Computed values

With r2SCAN+rVV10, we obtain for the reaction Mg(C5H5)2(g) + NH2* → NH(MgC5H5)* + C5H6(g) (exchange with a surface group; the two bonds swap partners) at a surface Ga atom on otherwise uncovered (10-10) surface of In<sub>0.25</sub>Ga<sub>0.75</sub>N (neighbouring N atom carrying H, lateral cell area 1.39 nm²) (remark: crowded by its periodic images; one random arrangement of the alloy; the saddle covers only a later part of the step) a Mg-N distance at the transition state (a bond that the reaction forms) of 2.04 Å, a C-H distance at the transition state (a bond that the reaction forms) of 1.17 Å, a Mg-C distance at the transition state (a bond that the reaction breaks, shortest of 5) of 2.58 Å, a Mg-C distance at the transition state (a bond that the reaction breaks, longest of 5) of 3.20 Å, a N-H distance at the transition state (a bond that the reaction breaks) of 1.88 Å and a lower bound on the transition state's imaginary frequency of 156 cm-1.